Simulation summary

Cu2ZnGaTe4 (I-4), -1% uniaxial strain along [100]; SevenNet-l3i5 (machine-learned potential); average volume per atom 27.8 Å³ per atom
Sr2LuFeO6 (Fm-3m, #225), (001) in-plane biaxial strain of +2%, no out-of-plane cell relaxation; PBEsol+DMFT (remark: not the ground state); largest paramagnetic-state d-shell local moment at long times 2.944 μB; highest instantaneous on-site magnetic moment of the d electrons 3.197 μB
Mn2Ge (P63/mmc, #194), +0.75% biaxial strain parallel to (0001); DFT (PBEsol); lattice strain Δd/d0 of the (0001) planes -0.183 %
wurtzite MgSe; DFT (PBEsol); average volume per atom 26.1 Å³ per atom
MgPbZn2Te4 (Amm2, #38); hybrid DFT (HSE06); enthalpy of formation -0.55 eV atom⁻¹
MgCrIn4Se8 (R3m, #160); hybrid DFT (HSE06); magnetic moment 0.27 μ_B/atom
RuAsSe (P21/c, #14); DFT (r2SCAN); electron band mass 1.35 m₀
BiAs2InSe2Te4 (Pm, #6), +3% biaxial strain parallel to (001); hybrid DFT (HSE06); calculated band gap 0.48 eV